First-principles data

epsilon-dititanium nitride in P4₂/mnm, #136
functional: r2SCAN
quadrupole coupling size (N): 0.167 MHz
highest NQR line (N): 0.126 MHz

CrMn6SnN2 in P4/mmm
functional: r2SCAN
volume: 13.2 Å³ per atom

CaPtGe₃ in I4mm, #107
functional: r2SCAN
resistivity times mean free path along worst axis: 19.4 ×10⁻¹⁶ Ω m²

ScTa₂NbC₄ in P2/m, #10
functional: r2SCAN
unscreened plasma energy of free electrons: 5.55 eV
least unscreened plasma energy over polarisations: 5.26 eV
lowest plasmon: 22.44 eV
sunlight absorbed by an opaque piece: 46 %
daylight through a 10 nm film: 46 %
width of hyperbolic range: 0.00 eV